GaO₃Sc (#155) was studied in PBEsol, where its electron effective mass equals 0.44 m_e.
In experiments on unstrained BaO3Ti (P4mm), the electron mass is 6.5 m_e. tetragonal perovskite BaO₃Ti (-0.5% [100] uniaxial strain) was studied in GLLB-SC, where its electron effective mass equals 0.82 m_e.
Within PBEsol, S₄Se₂Zr₃ (#2) (remark: doubtful) is found to have an electron effective mass of 0.55 m_e.
Within LDA+SOC, HfPtS₄ (#156) (at the lattice parameters of HfSnS₄) is found to have an electron effective mass of 0.62 m_e.
Within PBE, MgGeSn2N4 (C2) (+3% shear strain between [001] and [010]) is found to have an electron effective mass of 0.46 m_e.
Within PBE, Li2BaI4 (P-42m) is found to have an electron effective mass of 0.44 m_e.
CsLuCl4 (R-3m) was studied in PBEsol (remark: doubtful), where its electron effective mass equals 1.55 m_e.
Within r2SCAN+rVV10, Cd5MnS5Se (P3m1) (at 0.5 GPa) is found to have an electron effective mass of 0.14 m_e.